Simulation summary

1. Ba1 Cd2 Mg9 [I4$_1$/amd, No. 141]: r2SCAN ρ$_{ph}$(300 K) along the best-conducting direction (r2SCAN, SOC-corrected where applicable) 27.35 micro-ohm cm
2. Sc3Ru3BP2 [P-62m]: r2SCAN ρ$_{ph}$(300 K) along the best-conducting direction (r2SCAN, SOC-corrected where applicable) 14.08 micro-ohm cm
3. Sc2O [I41/amd]: r2SCAN ρ$_{ph}$(300 K) along the best-conducting direction (r2SCAN, SOC-corrected where applicable) 39.81 micro-ohm cm
4. O1 Zr3 [R$\bar{3}$c, No. 167]: r2SCAN ρ$_{ph}$(300 K) along the best-conducting direction (r2SCAN, SOC-corrected where applicable) 35.84 micro-ohm cm
5. Ga1 Sr2 [C2/m, No. 12]: r2SCAN ρ$_{ph}$(300 K) along the best-conducting direction (r2SCAN, SOC-corrected where applicable) 46.85 micro-ohm cm
6. molybdenum mononitride (MoN) [P6$_3$/mmc, No. 194]: r2SCAN ρ$_{ph}$(300 K) along the best-conducting direction (r2SCAN, SOC-corrected where applicable) 14.03 micro-ohm cm
7. C1 Cu1 V2 [P6$_3$/mmc, No. 194]: r2SCAN ρ$_{ph}$(300 K) along the best-conducting direction (r2SCAN, SOC-corrected where applicable) 28.37 micro-ohm cm
8. YZr3N4 [Cmmm], spin-orbit: if heavy: r2SCAN ρ$_{ph}$(300 K) along the best-conducting direction (r2SCAN, SOC-corrected where applicable) 17.21 micro-ohm cm, resistivity anisotropy ρ$_{max}$/ρ$_{min}$ (r2SCAN, with any spin-orbit correction) 1.05, electrical resistivity due to phonon scattering at 77 K in the Ziman approximation, using r2SCAN with any correction for spin-orbit interaction 1.54 micro-ohm cm, relative increase in electron-phonon resistivity with temperature at 300 K in r²SCAN (spin-orbit correction included, if any) 0.434 % per K, Drude relaxation time at 300 K (r2SCAN, with any spin-orbit correction) 6.0 fs, plasma frequency ω$_p$ (r²SCAN, with any spin-orbit correction) 6.81 eV
9. C2 Ga1 Nb4 [P6$_3$/mmc, No. 194], spin-orbit: if heavy: r2SCAN ρ$_{ph}$(300 K) along the best-conducting direction (r2SCAN, SOC-corrected where applicable) 14.89 micro-ohm cm, resistivity anisotropy ρ$_{max}$/ρ$_{min}$ (r2SCAN, with any spin-orbit correction) 7.22, electrical resistivity due to phonon scattering at 77 K in the Ziman approximation, using r2SCAN with any correction for spin-orbit interaction 2.22 micro-ohm cm, relative increase in electron-phonon resistivity with temperature at 300 K in r²SCAN (spin-orbit correction included, if any) 0.420 % per K, τ$_{Drude}$(300 K) 18.9 fs, Drude plasma frequency calculated with r2SCAN 3.52 eV
10. Ti2MoIn [P4/mmm]: r2SCAN ρ$_{ph}$(300 K) along the best-conducting direction (r2SCAN, SOC-corrected where applicable) 33.70 micro-ohm cm
11. Ca3 Mg2 Zn9 [Immm, No. 71]: r2SCAN ρ$_{ph}$(300 K) along the best-conducting direction (r2SCAN, SOC-corrected where applicable) 17.65 micro-ohm cm
12. Nb1 Ni1 Si1 [Pnma, No. 62]: r2SCAN ρ$_{ph}$(300 K) along the best-conducting direction (r2SCAN, SOC-corrected where applicable) 54.84 micro-ohm cm